{"compound": "Nb3C2", "space_group": "C2/m", "method": "r2SCAN", "calculated band gap [eV]": 0.0}
{"compound": "Mg3Y3Cu2Ga (10-10)", "space_group": "P-62m, No. 189", "system": "19.3 Å thick film", "method": "r2SCAN", "calculated band gap [eV]": 0.0}
{"compound": "Ca2PdAl3 (10-10)", "space_group": "P6_3/mmc, No. 194", "system": "4.8 Å thick film", "method": "PBEsol", "calculated band gap [eV]": 0.0}
{"compound": "K4AuCuAsP", "space_group": "Cm, No. 8", "method": "HSE06", "calculated band gap [eV]": 1.7}
{"compound": "Mo6CuPt", "space_group": "Pm-3, No. 200", "method": "MS2", "calculated band gap [eV]": 0.0}
{"compound": "CaBi2F8", "system": "(100) thin film, approximately 8 Å thick, indexed in the ordered unit cell, with Br on the outermost F sites", "method": "LDA", "calculated band gap [eV]": 0.0}
{"compound": "Mg4SeSTe2", "space_group": "I-4, No. 82", "method": "SCAN0", "calculated band gap [eV]": 4.3}
{"compound": "TaPd3 (001)", "space_group": "Pmmn, No. 59", "system": "9.7 Å thick film", "method": "HSE06", "calculated band gap [eV]": 0.0}
{"compound": "LaRhGa4Si2", "space_group": "P4/mmm", "method": "PBEsol+DMFT", "calculated band gap [eV]": 0.0}
{"compound": "Sr2Pt2Al3 (001)", "space_group": "C2/m, No. 12", "system": "6.5 Å thick film", "method": "LDA", "calculated band gap [eV]": 0.0}
{"compound": "TaRhGe", "space_group": "Pnma", "system": "(010) surface, 7.7 Å film", "method": "WC", "calculated band gap [eV]": 0.0}
{"compound": "CoNiSi (110)", "space_group": "Pnma, No. 62", "system": "4.4 Å thick film", "method": "HSE06", "calculated band gap [eV]": 0.0}
{"compound": "BaAgCuS2", "space_group": "Cmme", "method": "DD-RSH-CAM", "calculated band gap [eV]": 2.5}
{"compound": "ScIrCoSn (110)", "space_group": "F-43m, No. 216", "system": "8.9 Å thick film", "method": "PBEsol", "calculated band gap [eV]": 0.0}
{"compound": "BaHfSe3", "space_group": "Cmcm", "system": "(001) surface, 5.2 Å film", "method": "HISS", "calculated band gap [eV]": 2.3}
{"compound": "Rb2TeCl4Br2", "space_group": "I4/mmm, No. 139", "method": "DSH", "calculated band gap [eV]": 4.3}